RPBE predicts that boron at the coincidence-lattice interface of molybdenum (110) with the oxygen-terminated (0001) face of α-quartz SiO2 (areal solute density 1/1.19 nm⁻², commensurate 17:6 surface cells, θ = 4.7°, ε(SiO2) = -0.9%, -4.3%) (remark: not checked against measurements; an idealized interface, with no sites tried inside the SiO2; the partner has distorted) has a segregation energy from an interstitial site in bulk Mo (negative if bound) (most stable site) of -1.64 eV.
PBEsol gives pseudomorphic Pt on bare WC(0001), ending in W (remark: the same calculation in r2SCAN+rVV10 missed its lab check on wetting; the program warned about an electronic state) a binding energy per atom of the first monolayer against free atoms (positive if bound) of 7.49 eV.
ωB97M-V//ωB97X-D3(BJ) predicts that the gas-phase dissociation GaMe(nBu)⁻ → Ga(nBu) + CH3⁻ (remark: not checked against measurements) has a dissociation energy at 0 K of 2.44 eV.
r2SCAN on r2SCAN+rVV10 geometries predicts that a C atom (in C3H5O; bonded to 2 H and 2 C) of reacted EtCOOH (split into C3H5O (on Ni and Si) and OH (on Si)) on clean (010)-oriented NiSi surface (Pnma convention, b shorter than a and c) (adsorbed at an areal density of 0.89/nm²) (remark: the thin slab distorts; the surface is metastable, as it has a lower form; other products may be lower) has a Bader charge of C (ground state) of 0.08 e, a Bader charge of C (with the core hole, counting its charge) of -1.06 e and an adsorbate's gain of Bader electrons with the core hole (which overstates the charge transfer) of 0.57.
HSE06-D3(BJ)//r2SCAN+rVV10 predicts that the reaction [C4H9O3P]H* + MoF6 → [C4H9O3P]MoF5* + HF at a full inhibitor layer of butylphosphonic acid (bound by BuPO3H2 + OH* → PC4H10O3* + H2O; 3.4 per nm²), less one molecule per cell, on amorphous SiO2 film surface with an areal OH density of 4.1/nm² (1.45 nm² periodic slab model) (remark: not checked against measurements; one patch of a glass that a learned potential made; the separated products may be too high; the slab has a lower form) has a reaction energy (from the separated reactants to the separated products) of 0.28 eV.
r2SCAN predicts that the N_O defect in a-Ga-Zn-O (Ga/Zn = 1/5) (charge +1, as N bonded to an O, with O bonded to Zn at 1.95 Å, Zn at 1.97 Å, Zn at 2.05 Å, and N bonded to Zn at 1.89 Å, Zn at 1.95 Å, Zn at 2.03 Å) (remark: a learned potential made the glass) has a O-N bond length of 1.544 Å, a highest harmonic wavenumber of the defect's atoms, with the host held of 774 cm-1, a Bader charge of that O of -0.92 e and a Bader charge of that N of -0.86 e.
transition-state theory on rev-vdW-DF2//r2SCAN+rVV10 predicts that the reaction O-H* + MoCl5 → O-MoCl4* + HCl at a full inhibitor layer of ethanethiol (bound by EtSH + OH* → C2H5S* + H2O; 4.5 per nm²) on amorphous Al2O3 film surface with an areal OH density of 7.2/nm² (1.11 nm² slab cell, gas phase at 10 Pa) (remark: not checked against measurements; an unconfirmed saddle; one patch of a glass that a learned potential made; the slab has a lower form; with estimated vibrations) has a log10 of the rate constant of the reaction from the adsorbed state in s⁻¹ (400 °C) of -2.8.
r2SCAN-D4//ωB97X-D3(BJ) predicts that the gas-phase dissociation NiCl2(NHMe2) → NiCl2 + HNMe2 (remark: not checked against measurements) has a bond dissociation energy at 0 K of 1.43 eV.
RPBE on rescaled r2SCAN geometries gives an unsupported (0001) film with a thickness of 1.71 nm, made of Ru (elemental ruthenium) [P63/mmc] (8 layers of atoms, upper face decorated with ordered nitrogen adatoms (7.9 nm⁻²), J ∥ [1-100], T = 300 K) (remark: not checked against measurements) a ballistic conductance per width of 28.4 G₀/nm, a ballistic conductance per cross-sectional area of 1.28 ×10¹⁵ S/m², a ratio to the bulk's ballistic conductance per area of 0.923, a ratio to the bulk's conductivity (at the same constant relaxation time) of 0.644 and a ratio to the clean film's ballistic conductance (along the same crystal direction) of 0.867.
transition-state theory on r2SCAN+rVV10 gives a full inhibitor layer of aniline (bound by aniline → aniline*) on bare Ir(111) (1.59 nm² cell, 1.3 molecules per nm²) (remark: this method missed its lab check on layers' densities and losses; one more molecule would fit) a log10 of the rate constant of molecular desorption in s⁻¹ (150 °C) of -8.1, a log10 of the rate constant of molecular desorption in s⁻¹ (250 °C) of -2.6, a log10 of the rate constant of molecular desorption in s⁻¹ (350 °C) of 1.1 and a log10 of the rate constant of molecular desorption in s⁻¹ (450 °C) of 3.7.
LAK + defect scattering theory gives antisite silicon on the rhodium sublattice in RhSi (rhodium monosilicide) [Pnma] (remark: not checked against measurements; only the initial slope, as a whole at.% may add far less) a residual resistivity in the dilute limit (averaged over directions) of 169 μΩ cm per at.%.
r2SCAN + Boltzmann transport with a constant mean free path gives Mo6SbS8 [R-3] (structure optimized with r2SCAN) (remark: this method missed its lab check; a component's sign depends on the scattering that is assumed; so anisotropic that a polycrystal's value can lie far from the mean) an ordinary weak-field Hall coefficient at 295 K (negative if electron-like) (field along a) of 7.06 ×10⁻¹⁰ m³/C, an ordinary weak-field Hall coefficient at 295 K (negative if electron-like) (field along c) of 9.71 ×10⁻¹⁰ m³/C and an ordinary weak-field Hall coefficient at 295 K (negative if electron-like) (averaged over directions) of 7.94 ×10⁻¹⁰ m³/C.
LAK on r2SCAN geometries gives an O atom (bonded to 4 In at 2.08 to 2.50 Å) in amorphous In-Zn-O with In:Zn = 5:1 (pristine, quenched model 1) (remark: such values missed their lab check; a learned potential made the glass) a quadrupole coupling C_Q of ¹⁷O of 2.75 MHz.
ωB97M-V/C-PCM//B3LYP-D4 with no outer waters and a literature proton hydration energy gives the aqueous equilibrium [Cu(C2H4NO2)(H2O)] ⇌ [Cu(C2H4NO2)(OH)]⁻ + H⁺ (ligand, in any protonation state: glycinate) (remark: the same calculation in ωB97M-V/SMD missed its lab check) a pKa at 25 °C of 11.6.
HSE06-D3(BJ)//r2SCAN+rVV10 predicts that the reaction SiH2Cl* → SiH* + HCl(g) (elimination from an adsorbed fragment; the group's Cl leaves with one of its own H atoms) at the two atoms of one dimer (Si-SiH2Cl and Si-H) on 2×1-reconstructed Si(001), otherwise H-terminated (2.36 nm² simulation cell) (remark: not checked against measurements) has a reaction energy (to the separated products) of 2.78 eV, a reaction energy (to the adsorbed products, before desorption) of 2.49 eV and a desorption energy of the gaseous product of 0.28 eV.
HSE06 predicts that polar o-phase ZrO2:Ce (12.5% of cations) with the Ce atoms clustered on neighbouring sites (fully relaxed Zr28Ce4O64 supercell, single-domain, x_1 along the long axis and x_3 along P, with P referenced to fluorite) (remark: not checked against measurements) has an elastic constant C44 of 83 GPa, an elastic constant C55 of 71 GPa and an elastic constant C66 of 106 GPa.
harmonic transition-state theory on optB88-vdW//rev-vdW-DF2 predicts that CH3O* dissociation to CH3* + O* at the (111) surface of platinum (remark: the same calculation in rev-vdW-DF2 missed its lab check on barriers) has a log10 of the forward rate constant in s⁻¹ (200 °C) of -1.2, a log10 of the forward rate constant in s⁻¹ (300 °C) of 1.3, a log10 of the forward rate constant in s⁻¹ (400 °C) of 3.1 and a log10 of the backward rate constant in s⁻¹ (300 °C, per site at unit coverages) of -2.3.
HSE06 predicts that defect complex of an oxygen vacancy and an added sulfur atom near the a-Al2O3/a-InGaZnO4 heterointerface (2.0 Å deep in a-Al2O3, measured from interface 1) (remark: one site in one model; this method missed its lab check) has an isotropic S-33 hyperfine coupling of the atom with the most spin (charge state +1) of 35.0 MHz.
ωB97M-V//PBE0-D3(BJ) gives the gas-phase reaction MoPhCl5 → MoCl5 + Ph (remark: not checked against measurements; unsure, as CCSD(T) disagrees) a bond dissociation enthalpy at 298 K of 60.4 kJ/mol, a Gibbs energy of reaction at 298 K and 1 bar of 8 kJ/mol, a Gibbs energy of reaction at 500 K and 1 bar of -29 kJ/mol and a Gibbs energy of reaction at 700 K and 1 bar of -65 kJ/mol.
HSE06 gives Y2Ni2Ga [Immm] (r²SCAN geometry, a < b < c setting) a ballistic conductance per area (across the (001) plane) of 0.472 ×10¹⁵ S/m², a ballistic conductance per area (across the (100) plane) of 0.566 ×10¹⁵ S/m², a ballistic conductance per area (across the (010) plane) of 0.291 ×10¹⁵ S/m², a ballistic conductance per area (across the (110) plane) of 0.509 ×10¹⁵ S/m², a ballistic conductance per area (across the (101) plane) of 0.588 ×10¹⁵ S/m² and a ballistic conductance per area (across the (011) plane) of 0.357 ×10¹⁵ S/m².
r2SCAN+rVV10 gives wurtzite-type AlN with In substituting 16.7% of the cations in c-axis-oriented columns (no external stress, supercell composition Al40In8N48) a mean Bader charge of Al of 2.50 e, a mean Bader charge of In of 1.56 e and a mean Bader charge of N of -2.34 e.
r2SCAN+rVV10 gives the band of the symmetric N-H stretch of hydrogen-bonded NH2 bonded to Si (one mode per cell) at the reacting site after the step Mo(CO)6 → Mo(CO)5* + CO on β-Si3N4(0001) with 6.0 NH2/nm² and 6.0 NH/nm² (slab model with a cell area of 1.5 nm²) (remark: such values missed their lab check in r2SCAN+rVV10; the product may have lower forms) a harmonic wavenumber of 3511 cm-1 and a harmonic wavenumber with D in place of H of 2539 cm-1.
r2SCAN+rVV10//rev-vdW-DF2 gives the surface reaction iPr-amd(ads) + N2H4(ads) → HiPr-amd(ads) + NH2NH(ads) on Cu(111) (HiPr-amd: N,N'-diisopropylacetamidine, iPr-amd: N,N'-diisopropylacetamidinate) (remark: not checked against measurements) a reaction energy (each species adsorbed separately) of -0.15 eV.
rev-vdW-DF2 predicts that the reaction SiCl3OC(CH3)(CHC(CH3)(O))* → SiCl2OC(CH3)(CHC(CH3)(O))* + Cl* on Si-terminated NiSi2(111) has a Si-Cl distance in the transition state (breaking bond) of 2.32 Å, a magnitude of the transition state's imaginary frequency (rigid slab) of 114 cm-1, a net Bader charge on the adsorbate in the transition state of -1.60 e and a zero-point correction to the forward barrier of -0.05 eV.